Within HSE06, YCoGe2 in Cmcm (remark: not checked against measurements; this method has a lower state, which isn't used) is found to have an areal ballistic conductance for transport normal to the (111) plane of 0.639 ×10¹⁵ S/m² and an orientation-averaged ballistic conductance per unit area of 0.547 ×10¹⁵ S/m². An O atom (bonded to 2 Ga and 2 Zn; 3.09 Å from the defect) at interstitial H (charge +1; as a hydroxyl; nearest metals In at 2.5 Å, In at 2.6 Å, In at 2.8 Å, In at 2.9 Å and Ga at 3.1 Å) in In-Ga-Zn oxide (amorphous, 2:3:1 metal atomic ratio) was studied in r²SCAN (remark: such values missed their lab check; a learned potential made the glass), where its ¹⁷O quadrupolar coupling constant C_Q equals 3.71 MHz and its EFG asymmetry parameter η equals 0.79. Within HISS, a nearest-neighbor N_O–H_i pair in zincite (OZn) (net spin 1 μB at charge +1 and 0 μB at charge 0, in a metastable form at charge 0) (remark: the carrier changes its orbital on the way; one vibration describes it poorly; from an extrapolated curve; such barriers missed their lab check, and real ones can be far lower) is found to have a classical hole capture barrier at charge 0 from the configuration coordinate diagram of 0.00 eV. Within r2SCAN ΔSCF on HSE06 geometries, an In atom (bonded to 2 O at 2.15 to 2.21 Å and 2 As at 2.58 to 2.61 Å; 3.1 Å from the defect's centre; 0.6 Å into the In0.5Ga0.5As from the interface) at an O vacancy (charge +2; at the interface) in a stack of overlayer of Al2O3 on (001)-oriented In0.5Ga0.5As terminated by cations (remark: atoms' shifts narrowly missed their lab check; one small model of the interface; the alloy is an ordered stand-in) is found to have an In 3d XPS chemical shift relative to the average binding energy inside defect-free In0.5Ga0.5As of 0.97 eV. solid Cr(tmeda)(BH4)2 (molecular crystal, space group C2/c, 2 formula units per primitive cell) was studied in r2SCAN-D4//rev-vdW-DF2 (remark: the same calculation in rev-vdW-DF2 missed its lab check on differences between like compounds; melting and decomposition are ignored; this method overstates metal-organics' vapor pressures, on average over tenfold), where its base-10 logarithm of the vapor pressure in Pa at 25 °C equals -9.1, its base-10 logarithm of the vapor pressure in Pa at 250 °C equals 1.6, its base-10 logarithm of the vapor pressure in Pa at 300 °C equals 2.8, its base-10 logarithm of the vapor pressure in Pa at 350 °C equals 3.8 and its subl. temp. (VP = 1 mmHg) equals 545 K. An O atom (bonded to 1 In and 3 Zn; 3.63 Å from the defect) at an O vacancy (charge 0; the missing O was bonded to 2 In and 1 Zn; nearest metals In at 2.0 Å, In at 2.1 Å, Zn at 2.6 Å, Zn at 2.8 Å and Zn at 3.4 Å) in amorphous In-Zn oxide (In:Zn = 1:3) was studied in r²SCAN (remark: not checked against measurements; a learned potential made the glass; it may ionize in a larger cell; with the core hole its sign may differ), where its initial-state chemical shift of the O 1s binding energy from its mean in the defect-free film equals -0.41 eV and its O 1s binding energy shift without final-state effects, relative to the same atom in the absence of the defect equals -0.03 eV. Within r2SCAN on HSE06 geometries, a nearest-neighbor Sn_Si–Na_i pair in low quartz (O2Si) (charge 0, spin 1/2, about C1 symmetry, nucleus: O with 1 Si at 1.59 Å, 1 Sn at 2.03 Å and 1 Na at 2.19 Å, 2.03 Å from the atom with the most spin) (remark: in a test radical the isotropic part was over 25% off the all-electron value) is found to have an isotropic part of the ¹⁷O hyperfine tensor of -22.4 MHz and an anisotropic part b of the ¹⁷O hyperfine interaction (A∥ = a_iso + 2b) of -4.37 MHz. a-InGaZnO (In:Ga:Zn = 1:1:2) with one O atom replaced by F (at an O site originally bonded to Ga at 1.82 Å, Zn at 1.96 Å, Zn at 1.97 Å, Fermi level at the conduction band minimum, against ½F2 and ½O2) was studied in DD-PBE0 (remark: a learned potential made the glass; not checked against measurements; one site in one model; includes a lasting rearrangement of the glass), where its formation energy of the defect in the -1 charge state equals 0.79 eV. the AlN(0001) slab with F at three per four uppermost Al atoms, after 3.0 N per nm² were each swapped for 3 F (1.00 nm² cell) was studied in r2SCAN+rVV10 (remark: a rebuilt layer, which a real surface needn't reach; from a provisional projection; the polar slab has an unscreened field), where its ⟨ICOHP⟩ before modification (intact back bonds to F and N, surface Al receiving 1 added F) equals -5.20 eV and its mean back-bond ICOHP after the modification step for surface aluminum bearing 1 added F (intact bonds to fluorine and nitrogen only) equals -5.40 eV. outward hopping of N atoms at the NiAl(110) surface with Al/Ni termination (the most weakly bound atom of an adsorbed layer of 10.0 N atoms/nm² (7 per cell), with the others left on the surface, from its most stable site up to 2.15 Å deep to that on the surface) was studied in r2SCAN+rVV10 on rescaled rev-vdW-DF2 geometries (remark: not checked against measurements; the layer reconstructs the surface, and other reconstructions may be lower; not the effective barrier, as the route passes a lower minimum that would trap the atom), where its transition-state energy relative to the initial state, excluding zero-point energy equals 1.00 eV. Within HSE06, a Mo_i center in monoclinic HfO2 in P21/c is found to have a dNN(Mo–O) at q = -1 of 2.12 angstrom and a dNN(Mo–O) at q = -2 of 2.16 angstrom. An O atom (bonded to 1 Nb at 1.80 Å and 1 Ru at 2.05 Å with an angle of 98°; bonded to the added Nb; 2.1 Å into the amorphous SiO2 from the electrode's outer plane) at Nb on Si's site (2.5 Å into the amorphous SiO2 from the electrode's outer plane) in a stack of amorphous SiO2 between Ru(0001) electrodes with 1.1 more O per nm² was studied in r²SCAN (remark: one small model of the interface), where its Bader atomic charge QB(O) in the electronic ground state equals -1.01 e and its increase in electron population on the core-hole atom from states within about 1 eV of the Fermi energy equals -0.01. the aqueous cleavage of the In-O bond of In(OH)2(H2O)-OSn(OH)3 (a cluster model of an oxide of In, Ga, Zn or Sn, such as IGZO or ITO) by oxalic acid (3 further explicit waters, etchant at 1 mol/L, a path on which the metal first binds the new group) was studied in ωB97M-V/C-PCM//B3LYP-D4 (remark: this method missed its lab check; includes the metal's uptake of water; the metal may hold too few waters; forms with a further bridge, which can be much lower, were left out), where its ΔG(separated reactants → reactant complex) at 25 °C equals -59.4 kJ mol⁻¹, its first transition-state free energy referenced to the reactants at infinite separation (indium–oxygen bond formation, 25 °C) equals -23.2 kJ mol⁻¹, its Gibbs free energy at 25 °C of intermediate Int1 (after the metal binds a new ligand other than water, before bond cleavage) referenced to the infinitely separated reactants equals -123.5 kJ mol⁻¹, its relative free energy of the bond-intact second intermediate bearing a new non-aqua ligand on the metal (25 °C, sum of isolated reactants set to zero) equals -158.8 kJ mol⁻¹ and its Gibbs free energy of the product complex relative to the separated reactants at 25 °C equals -57.3 kJ mol⁻¹. A nearest-neighbor Zn_Si–C_i pair in Si-I (net spin 0 μB at charge 0 and 1 μB at charge -1, in a metastable form at charge -1) was studied in DD-r2SCAN (remark: it has rearranged away from the named sites; the same atoms are lower as another defect), where its configuration coordinate displacement ΔQ for the 0/-1 transition equals 2.76 amu^½ Å and its largest shift in atomic position between the relaxed 0 and -1 charge states equals 0.28 angstrom. Within binary-encounter-Bethe (BEB) theory on Hartree-Fock orbitals with an ωB97M-V threshold, gaseous BeS (name: beryllium monosulfide) (remark: this method missed its lab check) is found to have a peak total electron-impact ionisation cross-section of 7.32 Å². Within r2SCAN+rVV10//rev-vdW-DF2, solid C12H24B2O4 (SMILES CC1(C)OB(B2OC(C)(C)C(C)(C)O2)OC1(C)C) (molecular crystal, space group P21/c, 2 formula units per primitive cell, an ordered model of a disordered crystal) (remark: the same calculation in rev-vdW-DF2 missed its lab check on differences between like compounds; melting and decomposition are ignored; a very soft mode may overstate the entropy and pressure) is found to have a base-10 logarithm of the vapor pressure in Pa at 25 °C of -2.8, a base-10 logarithm of the vapor pressure in Pa at 75 °C of -0.1, a base-10 logarithm of the vapor pressure in Pa at 125 °C of 2.0, a base-10 logarithm of the vapor pressure in Pa at 175 °C of 3.6 and a subl. temp. (VP = 1 mmHg) of 402 K.